Computed values

Calculations on MgInAsSe (R3m, No. 160) with DFT-HSE06 yield a magnetic moment of 0.0 μB/atom.